First-principles data

Crystal & System & Theory & Remark & Mo 3d5/2 core-level binding energy (CLBE, Fermi-level reference, aligned to one measured peak) [eV] & Mo 3d5/2 binding energy shift relative to the substrate peak [eV] \\
\hline
clean Mo(110) surface & Mo atom (in ClMoO2; bonded to 2 O and Cl, and to 3 Mo of the surface) of reacted MoO2Cl2 (split into ClMo (on Mo), 2 × O (on Mo) and Cl (on Mo)), θ = 0.89 nm⁻² & PBEsol ΔSCF on r2SCAN+rVV10 geometries & its lab check passed, but had no case like this; other products may be lower; less sure for a transition metal in a compound & 227.79 & -0.11 \\